Simulation summary

| Formula | Space group | System | Functional | Remark | Result |
|---|---|---|---|---|---|
| HZO | Pc, No. 7 | La(Hf)–V(O) complex, polar orthorhombic phase, Hf and Zr in alternate (001) planes, charge -2, spin 1/2, on the O site with 2 Hf and 1 Zr at a mean 2.11 Å, about C1 symmetry, nucleus: O with 2 Hf at 2.12 to 2.23 Å and 2 Zr at 2.17 to 2.19 Å, 2.19 Å from the atom with the most spin | PBEsol on HSE06 geometries | - | isotropic ¹⁷O hyperfine coupling a -2.65 MHz; axial ¹⁷O hyperfine coupling b (A∥ = a + 2b) -3.77 MHz; quadrupole coupling eQVzz/h of ¹⁷O 0.94 MHz; net spin on the atom (in its Voronoi cell) 0.048 electrons |
| Au | Fm-3m | interstitial S at the 1/2⟨110⟩ 60° dislocation, Burgers vector 1/2⟨110⟩, line along ⟨110⟩, glide plane (111), one defect per 8.7 Å of line | DFT (PBEsol) | the same calculation in r2SCAN missed its lab check in other metals | binding energy to the dislocation (positive if they attract) 1.64 eV |
| Ni impurity at the Ru(0001)/Ti(0001) CSL interface | - | solute on the most compressed Ru site, 1 solute per 1.01 nm², 16:13 surface-cell match, 13.9° rotation, Ti strained 2.2% and 2.2% | r2SCAN meta-GGA | not checked against measurements; an idealized interface, with no sites tried inside the Ti | segregation energy from a substitutional site in bulk Ru (negative if bound) -0.24 eV |
| a bilayer of α-In2Se3-type Al2Te3 (fourfold side down) in AbBcA CbBaC stacking | - | sites lettered from the bottom, anions in capitals | rev-vdW-DF2 with spin-orbit coupling | not checked against measurements; rough, as the gap is nearly or fully closed | valence band maximum relative to the vacuum above (at Γ) -5.638 eV; share of the valence band maximum on layer 1 from the bottom 0.00 %; share of the valence band maximum on layer 2 from the bottom 100 %; conduction band minimum relative to the vacuum above (at 0.91 of the way from Γ to M) -5.636 eV; share of the conduction band minimum on layer 1 from the bottom 97 %; share of the conduction band minimum on layer 2 from the bottom 3 % |
| bixbyite-structure In2O3(111) fluorinated to 3.4 F per nm² | - | reaction In(tfac)2* + F* + Htfac(g) → In(tfac)3* + HF(g) (tfac = trifluoroacetylacetonate) at a top In atom (originally bonded to 3 O and 3 F), cell area 1.78 nm² | RPBE//r2SCAN+rVV10 | not checked against measurements; a state may be metastable | reaction energy of the ligand's uptake 1.91 eV |
| bare Cu(111) slab | - | N atom (bonded to 2 C and As, and to Cu of the surface) of intact adsorbed As(NMe2)3, at a coverage of 1.14/nm² | r2SCAN+rVV10 | - | bond length N-C 1.47 Å; bond length N-As 1.97 Å; bond length N-Cu (to the surface) 2.19 Å; height above the adsorbate-free surface's top heavy atom 2.4 Å |
| amorphous In-Ga-O with In:Ga = 1:5 | - | Ga atom (bonded to 5 O at 1.83 to 2.31 Å), defect-free, melt-quenched sample 7 | r2SCAN meta-GGA | such values missed their lab check; a learned potential made the glass; the sign means little, as η is near 1 | quadrupole coupling C_Q of ⁷¹Ga -10.8 MHz; field-gradient asymmetry η 0.90 |
| the reaction Rh(hfac)(CO)2* → Rh(CO)2* + hfac* on Rh(211) precovered with 4.5 Si per nm² | - | 1.78 nm² cell, hfac: hexafluoroacetylacetonate | optB88-vdW//rev-vdW-DF2 | the same calculation in rev-vdW-DF2 missed its lab check on clean surfaces' barriers; DFT didn't follow the whole path; it binds differently on the clean surface; the clean surface's value is doubtful | energy of the transition state less that on the clean surface, both relative to the gas 0.49 eV |